DFT results

| Formula | Space group | Theory | Result | measured |
|---|---|---|---|---|
| intermetallic Y$_{6}$Ir$_{5}$Zn | Immm, no. 71 | r2SCAN meta-GGA | Fermi-level DOS including spin-orbit effects 0.43 per eV per atom; cohesive energy with SOC 5.61 eV/atom | - |
| pyrochlore Tl$_{2}$Ru$_{2}$O$_{7}$ | - | r2SCAN meta-GGA | shear modulus μ 81.7 GPa; Young's modulus of elasticity 212 GPa; Poisson ratio 0.30; mass density 9.00 g/cm³; inverse volume compressibility 174 GPa; universal anisotropic index 0.01 | - |
| C$_{17}$H$_{12}$Br$_{2}$N$_{4}$O$_{2}$S | P-1, no. 2 | r²SCAN+rVV10 | average Bader charge of C 0.23 e; average Bader charge of H 0.13 e; average Bader charge of O -1.25 e; average Bader charge of N -0.80 e; average Bader charge of S 0.39 e; average Bader charge of Br -0.09 e | - |
| intermetallic SrGa$_{2}$Al$_{6}$ | P4/mmm, no. 123 | r2SCAN meta-GGA | stiffness matrix element C$_{11}$ 111 GPa; stiffness matrix element C$_{12}$ 55.9 GPa; stiffness matrix element C$_{13}$ 38.3 GPa; stiffness matrix element C$_{33}$ 145 GPa; stiffness matrix element C$_{44}$ 29.0 GPa; stiffness matrix element C$_{66}$ 31.4 GPa | - |
| Cs3RuO3 | Cmcm | HSE06 hybrid DFT | calculated direct gap E$_{g}$^dir 2.35 eV | - |
| Zr2Pd5Pt | Pbam | r2SCAN meta-GGA | number of 4d electrons per zirconium atom in filled states 2.8; band center ε_4d − E$_{F}$ of occupied Zr states -4.25 eV; number of 4d electrons per palladium atom in filled states 9.2; band center ε_4d − E$_{F}$ of occupied Pd states -4.25 eV; number of 5d electrons per platinum atom in filled states 9.0; band center ε_5d − E$_{F}$ of occupied Pt states -4.53 eV | - |
| cesium thallium fluoride CsTlF$_{2}$ | C2/m, no. 12 | r2SCAN meta-GGA | number of 2p electrons per fluorine atom in filled states 5.7; barycentre of the filled part of the F 2p band referenced to the valence band edge E$_{v}$ -2.19 eV | - |
| CaMgP$_{2}$Se$_{6}$ | R3, no. 146 | r²SCAN+rVV10 | shear modulus μ 15.7 GPa; Young's modulus of elasticity 39.0 GPa; Poisson ratio 0.24; mass density 3.92 g/cm³; inverse volume compressibility 20.8 GPa; universal anisotropic index 2.8 | - |
| beta-Cu2V2O7 | C2/c | r²SCAN shifted to the HSE06 gap | zero-frequency electronic refractive index 2.09; electronic contribution to the dielectric constant 4.36; n at 589 nm 2.17; optical anisotropy Δn in the long-wavelength limit 0.241; birefringence (λ = 589 nm) 0.282; Abbe's number 18 | refractive index 2.055 (β, at 589 nm) |
| iron niobium telluride FeNbTe$_{3}$ | P2$_{1}$/m, no. 11 | r²SCAN+rVV10 | total magnetic moment per atom 0.00 μB/atom | - |
| bismuth chromite (BiCrO$_{3}$) | P2$_{1}$/c, no. 14 | r²SCAN+U | Cr quadrupolar coupling constant C$_{Q}$ (absolute value) 4.69 MHz; highest zero-field quadrupole resonance frequency of the Cr nuclei 2.42 MHz | - |
| ordered Sr$_{0.25}$Ca$_{0.75}$Ag | Pmm2, no. 25 | r2SCAN meta-GGA | shear modulus μ 15.1 GPa; Young's modulus of elasticity 39.7 GPa; Poisson ratio 0.31; mass density 4.74 g/cm³; inverse volume compressibility 35.1 GPa; universal anisotropic index 0.56 | - |